Computed values

Calculations on polar orthorhombic (Pca21) Hf0.5Zr0.5O2 with Si on 6.25% of the cation sites (clamped to the polar phase's (001) plane at -2% biaxial strain, in its own lowest orientation, one quasi-random Hf15Zr15Si2O64 cell) with r2SCAN meta-GGA (remark: not checked against measurements) yield an energy relative to the polar Pca21 film of -5.2 meV per formula unit.

With HSE06 on r2SCAN+rVV10 geometries, we obtain for non-polar orthorhombic (Pbcn) HfO2 with Ti on 18.8% of the cation sites (stress-free, one quasi-random Hf26Ti6O64 cell) (remark: not checked against measurements) a calculated band gap (counting any defect levels) of 4.94 eV.

With r2SCAN+rVV10, we obtain for the reaction O-H* + SiH2Cl2 → O-SiH2Cl* + HCl (first ligand exchange) on (OH + H)/Si(100)-(2×1) at one pair per dimer with all OH along the same edge of the row (1.18 nm² surface cell) (remark: this method missed its lab check on barriers) an activation barrier (from the adsorbed state) of 0.45 eV, a transition-state energy (relative to the separated reactants) of -0.03 eV, a reverse barrier (from the adsorbed products) of 0.61 eV and an overall barrier (largest rise from any state to a later one, desorption included) of 0.45 eV.

Calculations on the gas-phase ligand-exchange reaction Si(CH3)4 + AlH3 → SiH(CH3)3 + AlH2(CH3) with ωB97X-D3(BJ) yield an activation entropy at 298 K and 1 bar (from separated reactants, singlet path) of -145.2 J/(mol K) and a zero-point contribution to the activation enthalpy (from separated reactants, singlet path) of 13.7 kJ/mol.